Simulation summary

| Compound | Space group | Method | Energy offset between the first and second valence bands [eV] |
|---|---|---|---|
| 3R-WS2 | R3m | r2SCAN+rVV10 | 2.29 |
| C14H10F3NO | P-1, triclinic | r2SCAN+rVV10 | 0.00 |
| Ti2Ni2InBi | I-42d, tetragonal | DFT-r2SCAN | 0.00 |
| BaNbO(IO3)5 | Cc | DFT-r2SCAN | 0.00 |
| Cs6H2ClF3 | C2/m, monoclinic | r2SCAN+rVV10 | 0.00 |
| Cd2PCl | I-42d | r2SCAN+rVV10 | 0.00 |
| SbS8Cl3 | P-1 | r2SCAN+rVV10 | 0.29 |
| Ag3NbF8 | C222 | r2SCAN+rVV10 | 0.15 |
| BaHTe | R3m, rhombohedral | r2SCAN+rVV10 | 0.22 |
| TlTiSbO4 | P2_1/m, monoclinic | r2SCAN+rVV10 | 0.00 |
| C8H8AgN3O3 | P-1, triclinic | r2SCAN+rVV10 | 0.02 |
| Ra2BiNbO6 | R-3 | DFT-r2SCAN | 1.55 |
| BaCaCdBi2 | Cmc2_1, orthorhombic | r2SCAN+rVV10 | 0.02 |
| Nb2Ir2GaBi | I-42d, tetragonal | DFT-r2SCAN | 0.00 |
| Nb2Co2GaBi | I-42d, tetragonal | DFT-r2SCAN | 0.00 |
| Li3LaSm2Se6 | C2/m, monoclinic | DFT-r2SCAN | 0.14 |
| PbSCl | C2/m | r2SCAN+rVV10 | 0.56 |
| Tl2SmTbS4 | P2/m | r2SCAN+rVV10 | 0.73 |
| AcSeI | P4/nmm, tetragonal | r2SCAN+rVV10 | 0.00 |
| Cd5PoS4 | I-4m2 | r2SCAN+rVV10 | 1.10 |
| C13H21ClO4 | P-1, triclinic | r2SCAN+rVV10 | 0.00 |
| NaCuF2 | R-3m, rhombohedral | DFT-r2SCAN | 0.64 |
| NaB12CP | Ima2, orthorhombic | DFT-r2SCAN | 0.43 |
| Ra2MgUO6 | Fm-3m, cubic | DFT-r2SCAN | 0.00 |
| Ba2Ho(BO3)2Cl | P2_1/m, monoclinic | DFT-r2SCAN | 0.03 |
| SrCaLaBiO6 | Pc, monoclinic | DFT-r2SCAN | 0.00 |
| thorium nitride bromide (ThNBr) | P4/nmm, tetragonal | r2SCAN+rVV10 | 0.51 |
| KAu2AsS4 | I222, orthorhombic | r2SCAN+rVV10 | 0.71 |
| CsSi2BO6 | I41/acd | DFT-r2SCAN | 0.00 |
| Nd4N2S3 | C2/m, monoclinic | DFT-r2SCAN | 0.64 |
| Rb2LiYSb2 | Ibam | r2SCAN+rVV10 | 0.52 |
| Sr5Al2Sb6 | Pnma, orthorhombic | r2SCAN+rVV10 | 0.15 |